Simulation summary

formula & symmetry & system & theory & remark & result \\
\hline
CsCuCl2Br & Cmcm & - & DFT (PBEsol) & without LO-TO splitting & ω_max(Γ) 248 cm⁻¹ \\
4H-Ge & P63/mmc & Al at a substitutional site (AlGe) (site 1 of 2), 1 of 32 replaced & DFT (PBEsol) & - & computed electronic gap between occupied and empty levels 0.000 eV \\